compound & space group & system & method & remark & result \\
\hline
Ag2CrO2 & P-3m1 & (10-10) surface, 7.6 Å film & HSE12s & - & computed band gap E_g 0.00 eV \\
Rh5W & P-62m & - & r2SCAN+rVV10+SOC & - & average DOS within approximately ±0.4 eV of the Fermi level 0.983 states/eV per atom \\
Mg7Sc & I4/mmm & neutral Mg-on-Sc antisite, 72-atom cell & HSE & - & average DOS within approximately ±0.4 eV of the Fermi level 0.438 states/eV per atom \\
Ga2PdPtCa & I-4m2 & Sn substituting for Ga, 1 out of 10 & WC & - & average DOS within approximately ±0.4 eV of the Fermi level 0.499 states/eV per atom \\
AuCuRb2Cl6(100) & I4/mmm & 14.0 Å thick film & GGA-PBEsol & - & E_vac − E_VBM 5.98 eV \\
RbTeS2 & P1 & - & r²SCAN & - & electron band mass 0.79 mₑ \\
Pt3Zr2Se10 & C2/m & - & HSE06+D3(BJ) & - & computed band gap E_g 0.99 eV \\
BaGeAs2(110) & I-42d & 7.9 Å thick film & r2SCAN+D3(BJ)-ATM & - & E_surf 0.53 J m⁻² \\
Al2Mo(001) & Cmcm & 9.2 Å thick film & HSE & - & work function 4.14 eV \\
monoclinic TiBa2O4 & - & - & PBEsol+DMFT & - & highest long-lived on-site d-electron moment in the paramagnetic (PM) phase 0.027 Bohr magnetons; largest instantaneous d-shell magnetic moment 1.246 Bohr magnetons \\
anorpiment (As2S3) & - & Pb substituting for As (site 1 of 4), 1 out of 16 & r2SCAN+D3(BJ) & doubtful: it includes the strain energy of another functional's geometry & substitution energy 0.25 eV \\
InN & F-43m & Cl substituting for N, 1 in 16 & r2SCAN+D3(BJ)-ATM & doubtful: the moment doesn't fit the electron count, so bands are partly filled on this k-mesh & M_tot per cell 0.561 Bohr magnetons; largest local spin magnetic moment μ_spin 0.021 Bohr magnetons \\
Al2Ga4Ag2Mg3 & P-3m1 & neutral Mg monovacancy (13-fold site), 44-atom simulation cell & HSE & - & average DOS within approximately ±0.4 eV of the Fermi level 0.247 states/eV per atom \\
MnMo2V6(010) & C2/m & 6.4 Å thick film & r²SCAN & - & mean nearest-neighbour distance 2.486 Å; slab thickness d between the centres of the outermost atoms 4.400 Å; shortest interatomic distance d_min 2.448 Å \\
Tl2Pd3Se2 & R-3m & S substituting for Se, 1 out of 8 & LAK & doubtful: it includes the strain energy of another functional's geometry & substitution energy -0.15 eV \\
Ga3Pt4Y2Si & C222 & Pb substituting for Ga (4-fold site), 1 out of 9 & r²SCAN & - & substitution energy 2.36 eV \\
Ga6Ag & P4/mmm & neutral Ga monovacancy (8-fold site), 28-atom simulation cell & r²SCAN & - & average outward displacement of the defect's nearest neighbors -0.168 Å; maximum atomic displacement in the host lattice 0.172 Å \\
TiPSe4 & P2/m & - & rev-vdW-DF2 & - & cell volume per atom 22.0 Å^3/atom \\
In2Ta3Se6 & C2 & neutral In-on-Ta antisite defect (site 2 of 2), 33-atom simulation cell & GGA-PBEsol & - & average DOS within approximately ±0.4 eV of the Fermi level 0.227 states/eV per atom \\
MgSiPAs(010) & Cc & 4.1 Å thick film & HSE & - & E_surf 0.66 J m⁻² \\
Y2Pt3CuGe4 & P-4m2 & neutral Y vacancy, 30-atom cell, from the pure elements & r2SCAN+SOC & - & formation energy 4.36 eV \\
PdCa2H4 & I4/mmm & neutral Pd monovacancy, relative to the pure elements, supercell of 35 atoms & HSE & doubtful: it includes the strain energy of another functional's geometry & formation energy 1.97 eV \\
Ga3PAsSb & Pm & Sn substituting for Ga (site 6 of 6), 1 out of 12 & SOGGA & - & computed highest occupied to lowest unoccupied eigenvalue gap 0.000 eV \\
PdNiTe & Pnma & - & LDA & doubtful: it includes the strain energy of another functional's geometry & ΔE_f -0.16 eV/atom \\